[DFT-PBE] ordered Ti₀.₅Zr₀.₅SSe, two-dimensional crystal (remark: doubtful): density of states within about 0.2 eV of the Fermi level = 0.100 states/eV per atom
[DFT-PBE] ordered W₀.₅Mo₀.₅O₂ in Cmmm: density of states within about 0.2 eV of the Fermi level = 0.291 states/eV per atom
[revPBE] HfVNb₂Si₄ in Pmmm, at 20 GPa: density of states within about 0.2 eV of the Fermi level = 0.514 states/eV per atom
[RPBE] Pb₂NbSnO₆ in P4/mmm: density of states within about 0.2 eV of the Fermi level = 0.241 states/eV per atom